LAK ΔSCF on r²SCAN geometries predicts that an O atom (of a hydroxyl; neighbours Ga at 1.94 Å (which has 4 O), Zn at 2.07 Å (4 O), Zn at 2.44 Å (5 O); H at 0.990 Å; 0.99 Å from the defect) at interstitial H (charge -1; as a hydroxyl; nearest metals Ga at 2.4 Å, Ga at 2.5 Å, Zn at 2.5 Å, Zn at 3.2 Å and In at 3.4 Å) in low-density a-InGaZnO₄ (ρ = 4.75 g/cm³) (remark: a learned potential made the glass; metals trap two of the electrons, and in HSE06 such forms are almost never as stable as charge +1; includes a lasting rearrangement of the glass; without the cell's charged background, about 0.2 eV higher per unit of positive charge) has an O 1s XPS binding energy shift vs. the mean over O atoms in the defect-free film of 1.64 eV.